Calculated properties

compound, system, theory, remark, distance between the attacked P and the leaving O [angstrom], r(P_attacked–F_molecule) [angstrom], F(molecule)–H(transferred) distance [angstrom], distance d(O–H) between the leaving and transferred atoms [angstrom]
"amorphous Si28B6P4O75 (BPSG, 3 B : 2 P : 14 Si)", "reaction P-O + HF → P-F + H-O of one molecule with one P-O bond, at one 1.56 Å bond picked for a low transition state, with the attacked P bonded to 4 O, and the leaving O to 1 P and 1 Si at an angle of 147° to the bond, in the product", r2SCAN+rVV10, the glass is a bond-switching model, 3.20, 1.54, 3.85, 0.98